Calculated properties

compound, space group, system, method, remark, result
spinel Y2MgSe4, -, Li atom occupying a Mg lattice site, r2SCAN+rVV10 with HSE06 band edges, further charges may be stable, (0/−1) level relative to the valence band maximum 0.24 eV; (0/−1) level's depth below the conduction band minimum 1.92 eV
filled skutterudite CeFe4P12, "Im-3, No. 204", P monovacancy, r2SCAN with HSE06 band edges, -, number of singly occupied orbitals in the +2 charge state 1